TiAg2 (P6/mmm) / MS2 / N(E) within ~0.2 eV of E_F: 0.785 states/eV per atom / Fermi-surface average of v_F: 4.054 10⁵ m/s
SiTaTi (Fmmm), in the unit cell of HfTiSi / DFT-r2SCAN / N(E) within ~0.2 eV of E_F: 0.682 states/eV per atom / Drude plasma energy ħω_p averaged over directions: 3.465 eV / orientationally averaged ρλ figure of merit: 14.88 10⁻¹⁶ Ω m²
MoN₂RuTi₂ (Imm2) / DFT-PBEsol / N(E) within ~0.2 eV of E_F: 0.385 states/eV per atom / G_H: 126.3 GPa / Young's modulus (Voigt–Reuss–Hill average): 326.0 GPa / Drude plasma energy ħω_p averaged over directions: 3.077 eV / orientationally averaged ρλ figure of merit: 18.83 10⁻¹⁶ Ω m² / Poisson's ratio (Hill): 0.291
TiMoReS6 (Cm), at 1.5 GPa / r²SCAN+rVV10 / N(E) within ~0.2 eV of E_F: 0.174 states/eV per atom